Simulation summary

PBEsol ΔSCF on HSE06 geometries predicts that a Si atom (bonded to 1 O at 1.63 Å, 1 F at 1.77 Å and 2 Si at 2.32 Å; bonded to the added F; 1.1 Å into the Si from the interface) at a regular Si-Si bond with added F (charge +1; 0.2 Å into the amorphous SiO2 from the interface) in a stack of SiO2/Si(001) interface (remark: atoms' shifts narrowly missed their lab check; one small model of the interface; the frozen core made Si's shifts 12% too large in test molecules) has a ΔEB(Si 2p) referenced to the mean EB inside the Si without the defect of 2.56 eV, an initial-state component of the Si 2p binding-energy shift, referenced to the average peak position inside the pristine silicon of 2.12 eV and a final-state contribution to the Si 2p core-level shift relative to the mean line inside defect-free Si of 0.44 eV.